At the r2SCAN+rVV10//rev-vdW-DF2 level, AlH(N(CH3)2) adsorbed on Al/Cu-terminated η2-CuAl(001) (axes b < c < a) (remark: the same calculation in rev-vdW-DF2 missed its lab check) shows a formation energy (reference phases: Al(s), CH4(g), NH3(g), H2(g)) of 0.39 eV. At the PBEsol level, a cerium-on-gallium substitution in ZnInGaO4 (indium gallium zinc oxide) (space group R3m, #160) (ordered model, q = +1) (remark: its small supercell probably lowers the symmetry) shows an on-site force constant of Ce along the softest direction of 21.6 eV/Å², an on-site force constant of Ce along the intermediate principal axis of 21.7 eV/Å² and an on-site force constant of Ce along the stiffest direction of 22.6 eV/Å². At the r2SCAN level, O trapped at a vacancy of Ti in Ti2AlN (space group P63/mmc) (O next to 3 Al and 1 Ti) shows an O LVM energy (lowest of 3 modes, fixed host) of 42 meV, an O LVM energy (middle of 3 modes, fixed host) of 67 meV and an energy of the highest of the three local vibrational modes of O in a frozen host lattice of 67 meV. At the r2SCAN+rVV10 level, the etch step (*Ge)2(*GeH)Ge(OH) + HCl(g) → (*Ge)(*GeH)GeCl(OH) + *GeH (HCl breaking the Ge-Ge back bond) on Ge(100)-(2×1) surface with one OH and one H per dimer (all OH on the same side of the dimer row) (at the Ge that loses its 2.45 Å bond, starting from O at 1.80 Å and Ge at 2.44, 2.45, 2.52 Å, 1.28 nm² surface cell) (remark: its k-points omit Γ, so the gap may be too wide) shows a HOMO level of the slab before the etch step (E_vac = 0) of -5.08 eV and a lowest unoccupied level of the slab relative to the vacuum level before reaction of -3.68 eV. According to r2SCAN-D4//ωB97X-D3(BJ), the gas-phase protolysis WOCl4 + HN(CH3)2 → WO(N(CH3)2)Cl3 + HCl (remark: the same calculation in ωB97M-V missed its lab check on transition metals' reaction enthalpies) has an enthalpy change of the reaction at 298 K of -22.1 kJ mol⁻¹. According to a mean-field microkinetic model on RPBE//rev-vdW-DF2 (worse than guessing on published processes), thermal ALD of ScSi on Sc/Si-terminated ScSi(010) (axes c < a < b) from Sc(MeCp)3, then SiH2I2 (doses: 10 Pa for 2 s then 100 Pa for 10 s, with 5 s purges) (remark: this model missed its lab check; the model has no silicide that is richer in Si; growth from the precursor alone may be false; the precursor already loosens a ligand as it lands; the model has no sink for the precursor's carbon, so any that stays limits growth; some by-products' volatility is assumed; no growth of ScSi; that may be false, as this functional puts deposition too far uphill) has a net growth per cycle of scandium at a deposition temperature of 100 °C of 0.00 atoms/nm², a net growth per cycle of scandium at a deposition temperature of 200 °C of 0.00 atoms/nm², a net growth per cycle of scandium at a deposition temperature of 300 °C of 0.00 atoms/nm² and a net growth per cycle of scandium at a deposition temperature of 400 °C of 0.00 atoms/nm². According to ωB97M-V/SMD//B3LYP-D4, the intermediate in the aqueous cleavage of the Si-Si bond of SiH(SiH3)2-SiH3 (a cluster model of silicon) by water (6 further explicit waters, in pure water, associative path; at this point: adduct) has a bond order (Wiberg) of the Si–Si linkage to the departing fragment of 0.96, an IAO partial charge of the central Si of 0.36 e, an IAO atomic charge on the departing Si atom of 0.34 e and a Si-O WBO (newly formed bond) of 0.36. According to a mean-field microkinetic model on RPBE//rev-vdW-DF2 (worse than guessing on published processes), Ni grown on Ni(111) by thermal ALD with NiCp(NO) as the precursor and O2 then NH3 as sequential co-reactants (doses: 10 Pa for 2 s then 100 Pa for 10 s then 100 Pa for 10 s, with 5 s purges) (remark: this model missed its lab check; the model has no sink for the precursor's carbon, so any that stays limits growth; saturation is unsure, as dense layers rebuild the surface; self-limited growth, with solid C favoured) has a net growth per cycle of nickel at a deposition temperature of 200 °C of 0.21 atoms/nm². According to PBEsol ΔSCF on r2SCAN+rVV10 geometries, a surface Ti atom (bonded to 5 O, and to F of the adsorbate; 0.9 Å below the adsorbate-free surface's top heavy atom; one of 2 alike) beside reacted hexafluorobutadiene (rearranged) on clean anatase-TiO2(101) slab (0.86 nm⁻² coverage) (remark: its lab check passed, but had no case like this; its calibration, in a metal, may not carry over; other products may be lower; less sure for a transition metal in a compound) has a Ti 2p3/2 binding energy (referenced to the vacuum level of the adsorbate-free surface, calibrated to one measured line) of 462.87 eV. At the r2SCAN level, KTaO3 (potassium tantalate) (space group Pm-3m, #221) (cubic perovskite, ideal tensile test along [110], cell free to relax under zero stress in the other components) (remark: run without spin, though a magnetic state lies lower at the highest stress; past the first instability in r2SCAN) shows a strain energy at 45% tensile strain of 1479.4 meV per atom. According to optB88-vdW//rev-vdW-DF2, SiH3SiHSiH3 adsorbed on Si-terminated NbSi2(10-12) precovered with 5.2 I per nm² (1.53 nm² cell) (remark: the same calculation in rev-vdW-DF2 missed its lab check on clean surfaces; the surface itself rearranges; the layer rearranges into a higher form than its reference, and a lower one may exist) has an energy of formation from SiH4(g) and H2(g) of -0.64 eV. At the HSE06 level, Re on Si's site in 4H-SiC (space group P63mc) (4H polytype, charge +1, spin 1, on the quasi-cubic site of Si, about C3v symmetry, nucleus: Si with 4 C at 1.88 to 1.90 Å, 3.16 Å from the atom with the most spin, mean of 9 alike) shows a Voronoi spin population of the atom of 0.023 electrons, a s-orbital spin population in the atom's PAW sphere of 0.005 electrons, a spin-up minus spin-down p occupation in the atom's PAW sphere of 0.012 electrons and a Nd↑ − Nd↓ in the atom's PAW sphere of 0.001 electrons. According to r2SCAN+rVV10 on rescaled r2SCAN geometries, a bromine interstitial defect in CoSi (cobalt monosilicide) (space group P2_13, #198) (in 1 bar HBr + 1 bar H2, provided no compound precipitates) (remark: not checked against measurements; the small cell strains the interstitial, raising its energy) has a common logarithm of the equilibrium Br-to-host atom ratio in solid solution at 100 °C of -162.0, a common logarithm of the equilibrium Br-to-host atom ratio in solid solution at 400 °C of -92.1 and a common logarithm of the equilibrium Br-to-host atom ratio in solid solution at 800 °C of -59.7. According to rev-vdW-DF2//r2SCAN+rVV10, the ligand transfer F* + GaCl3 → Cl* + GaFCl2, which hands Cl to a top Al atom (originally bonded to 3 O and 3 F) on α-Al2O3(0001) slab with a fluorinated surface holding 15.3 F per nm² (1.37 nm² slab cell) (remark: not checked against measurements; a surface atom is also pulled from its site) has an E(adsorbed products) − E(separated reactants) of 1.56 eV. According to RPBE//rev-vdW-DF2, SiH2Cl2 adsorbed on Si-terminated Mo3Si(110) precovered with 8.9 Si per nm² (1.35 nm² cell) (remark: the same calculation in rev-vdW-DF2 missed its lab check on clean surfaces; an adsorbed state may be short-lived; it binds differently on the clean surface) has a change in adsorption energy relative to the clean surface (positive = weaker binding) of 0.98 eV. According to rev-vdW-DF2, the transition state for diffusion of H into the Ru(10-10) surface (the most weakly bound atom of an adsorbed layer of 14.4 H atoms/nm² (10 per cell), with the others left on the surface, between its most stable site up to 2.15 Å deep and that 2.15 to 4.3 Å deep) has a magnitude of the largest host-atom displacement from all H in the simulation cell of 0.14 angstrom and a substrate deformation energy per supercell caused by all its H atoms of 0.57 eV. According to HSE06-D3(BJ)//r2SCAN+rVV10, the ligand transfer F* + Zn(C2H5)2 → C2H5* + ZnF(C2H5), which hands C2H5 to a top Zr atom (originally bonded to 5 F and 3 O) on fluorinated (-111) facet of m-ZrO2 carrying 18.0 F per square nanometre (1.33 nm² slab cell) (remark: r2SCAN+rVV10 missed its lab check on barriers; the starting site has a lower form; the surface is metastable, as it has a lower form) has an E(TS) − E(adsorbed state) of 0.80 eV, an ETS relative to the separated reactants of 0.15 eV, a reverse barrier from the adsorbed products of 0.28 eV and a highest overall barrier between any state and a later state, with the desorption step counted of 1.54 eV. According to HSE06, a sulfur-on-oxygen substitution next to a tin-on-hafnium substitution in baddeleyite-type hafnium oxide (charge +1, spin 1/2, on the O site with 3 Hf at a mean 2.08 Å, about C1 symmetry, nucleus: Sn with 5 O at 2.01 to 2.22 Å and 1 S at 2.33 Å, part of the defect, 2.33 Å from the atom with the most spin) (remark: this charge is never the stable one) has a Voronoi spin population of the atom of 0.002 electrons, a s-orbital spin population in the atom's PAW sphere of -0.001 electrons, a Nd↑ − Nd↓ in the atom's PAW sphere of 0.002 electrons and a f-orbital spin population in the atom's PAW sphere of 0.001 electrons. According to HSE06, O on Se's site beside O on Se's site across the layer in free-standing monolayer 2H-MoSe2 has an equilibrium charge state at midgap of 0.00 e and a single stable charge state of 0.00 e. According to HSE06 on r2SCAN geometries, an H atom (neighbours In at 1.97 Å (which has 5 O), In at 2.05 Å (5 O); nearest O at 2.55 and 2.66 Å) at an O vacancy holding one H (charge +1; as H on metal; the missing O was bonded to 3 In; nearest metals In at 2.0 Å, In at 2.1 Å, In at 2.3 Å, Zn at 2.8 Å and Ga at 3.3 Å) in amorphous In-Ga-Zn oxide (In:Ga:Zn = 3:1:1) (remark: such values missed their lab check, which had only other elements; a learned potential made the glass; includes a lasting rearrangement of the glass) has a ²H QCC (C_Q) of 0.050 MHz and a quadrupolar asymmetry of 0.06. At the ωB97M(2) with measured sublimation enthalpies and rev-vdW-DF2's formation energy of the solid level, the growth of solid TiSi2 from vapor-phase reactants (4 TiF4 + 6 SiH2Cl2 → TiSi2 + 3 TiCl4↑ + 4 SiF4↑ + 6 H2↑) (remark: the same calculation in ωB97M-V missed its lab check) shows a reaction enthalpy at 298 K of -5.85 eV. According to rev-vdW-DF2 on r2SCAN+rVV10 geometries, the reaction Si-CH3 + HBr → Si-Br + CH4 of one molecule with one Si-CH3 bond in organosilica glass (SiCOH) with equimolar CH3 and Si (model composition Si22C22O33H66) (a single typical 1.84 Å bond between the attacked Si (bound to 3 O, 1 C) and the leaving C (bound to 3 H, 1 Si, angles to the bond 109°, 112°, 112°)) (remark: barely checked against measurements; the glass is a bond-switching model; probably about 0.2 eV too low, to judge by coupled cluster on molecules) has an energy of the transition state with respect to the separated reactants (free molecule and glass) of 1.50 eV and an activation energy relative to the molecule's lowest-energy state next to the bond of 2.00 eV. At the RPBE//rev-vdW-DF2 level, the CHOH adsorbate on the Rh(111) slab with a pre-existing adlayer of 1.9 Cp rings/nm² (slab cell with a surface area of 1.57 nm²) (remark: the same calculation in rev-vdW-DF2 missed its lab check on clean surfaces; the clean surface's cell may differ in width) shows a change in adsorption energy relative to the clean surface (positive = weaker binding) of 0.12 eV. At the r2SCAN+rVV10 level, atomic Br on the H-terminated Si(111) surface, with every outermost Si atom capped by one H (adsorbate density 0.87 nm^-2) (remark: not checked against measurements) shows an Ead (negative values indicate attraction to the surface) of -1.04 eV and an adsorption energy referenced to half a gas-phase Br2 molecule of 0.13 eV.